Calculated properties

amorphous HfO2 with 6.7 OH per nm², reaction O-H* + InMe3 → O-InMe2* + CH4 (InMe3 = trimethylindium) at a full inhibitor layer of aniline (bound by aniline + OH* → C6H6N* + H2O; 4.2 per nm²), less one molecule per cell,, 1.19 nm² cell, gas at 10 Pa by transition-state theory on r2SCAN+rVV10 (remark: not checked against measurements; one patch of a glass that a learned potential made; with estimated vibrations) => Arrhenius activation energy referenced to the adsorbed state at 250 °C 0.27 eV, log10 of the attempt frequency for reaction from the adsorbed state in s⁻¹ at 250 °C 9.6, lg(k/s⁻¹) for the reaction starting from the adsorbed state, 250 °C 7.0, lg(k_rev/s⁻¹), T = 250 °C -5.6, E_a,des of the gaseous product at 250 °C (Arrhenius) 0.08 eV, base-10 logarithm of the Arrhenius A factor for release of the gaseous product from the surface, in s⁻¹, at 250 °C 12.9
bare TiN(100) slab, reaction [C2H3O2]* + Ru(EtCp)(NC4H4) → EtCp* + [C2H3O2]Ru(NC4H4)* (Ru(EtCp)(NC4H4) = (ethylcyclopentadienyl)(pyrrolyl)ruthenium) at a full inhibitor layer of acetic acid (bound by AcOH → C2H3O2* + ½ H2; 5.6 per nm²), in-plane cell area 1.78 nm², pressure of the gas 10 Pa by transition-state theory on rev-vdW-DF2//r2SCAN+rVV10 (remark: not checked against measurements; from a constrained structure, not a true saddle; its electronic state is in doubt; the final products' energy is unknown; with estimated vibrations) => base-10 logarithm of the per-site net rate in s⁻¹ at 150 °C, assuming no competing reactions -59.0, base-10 logarithm of the per-site net rate in s⁻¹ at 250 °C, assuming no competing reactions -47.9, base-10 logarithm of the per-site net rate in s⁻¹ at 350 °C, assuming no competing reactions -40.3